Computed values

Ba2GdMoO6 (C2/m) by r2SCAN+U => abs(CQ) for Gd 202 MHz, highest ν_NQR(Gd) 101 MHz, EFG tensor eigenvalue Vzz for Mo 6.51 ×10²¹ V/m², η of the EFG at Mo 0.07, abs(CQ) for Mo 3.46 MHz, highest ν_NQR(Mo) 1.04 MHz
Sr2CoMoO6 (Fm-3m) by r2SCAN+U => abs(CQ) for Co 109 MHz, highest ν_NQR(Co) 23.3 MHz, EFG tensor eigenvalue Vzz for Mo 0.078 ×10²¹ V/m², η of the EFG at Mo 0.86, abs(CQ) for Mo 0.042 MHz, highest ν_NQR(Mo) 0.011 MHz
Na2CaHfS4 (P2/m) by DFT (r2SCAN) => abs(CQ) for Hf 1463 MHz, highest ν_NQR(Hf) 311 MHz
TaVGaC (P-6m2) by DFT (r2SCAN) => abs(CQ) for V 1.10 MHz, highest ν_NQR(V) 0.235 MHz, EFG tensor eigenvalue Vzz for C 0.22 ×10²¹ V/m², η of the EFG at C 0.07
Sc2CoCuSn2 (P3m1) by DFT (r2SCAN) => abs(CQ) for Cu 1.99 MHz, highest ν_NQR(Cu) 0.999 MHz
K2NaCuCl5 (Cmc21) by r2SCAN+U+rVV10 => abs(CQ) for Cu 119 MHz, highest ν_NQR(Cu) 60.5 MHz
Zr4BN (Imma) by DFT (r2SCAN) => abs(CQ) for N 0.345 MHz, highest ν_NQR(N) 0.263 MHz
MgHf4N5 (I4/m) by DFT (r2SCAN) => abs(CQ) for Hf 242 MHz, highest ν_NQR(Hf) 50.3 MHz
CuMnGaS4 (P4122) by DFT (r2SCAN) => abs(CQ) for Mn 3.72 MHz, highest ν_NQR(Mn) 1.06 MHz, EFG tensor eigenvalue Vzz for Ga -0.64 ×10²¹ V/m², η of the EFG at Ga 0.82, abs(CQ) for Ga 2.63 MHz, highest ν_NQR(Ga) 1.45 MHz
Ca2MnInO5 (P21) by r2SCAN+U => abs(CQ) for In 108 MHz, highest ν_NQR(In) 17.4 MHz
Ba2CuZn3Ga4 (P-4m2) by DFT (r2SCAN) => abs(CQ) for Cu 8.02 MHz, highest ν_NQR(Cu) 4.01 MHz
Rb2BaP4O12 (I-4) by DFT (r2SCAN) => abs(CQ) for Ba 22.6 MHz, highest ν_NQR(Ba) 11.3 MHz, EFG tensor eigenvalue Vzz for P -8.17 ×10²¹ V/m², η of the EFG at P 0.61
Zr2Fe3Ni4 (C2/m) by DFT (r2SCAN) => abs(CQ) for Ni 8.16 MHz, highest ν_NQR(Ni) 4.71 MHz
C10H8CoN6O4S2 (P-1) by r2SCAN+rVV10 => abs(CQ) for S 34.0 MHz, highest ν_NQR(S) 17.0 MHz
MoMnRh6 (P4/mmm) by DFT (r2SCAN) => abs(CQ) for Mn 1.51 MHz, highest ν_NQR(Mn) 0.453 MHz
Y6Ge2Te3S (C2/m) by r2SCAN+rVV10 => abs(CQ) for S 1.43 MHz, highest ν_NQR(S) 0.817 MHz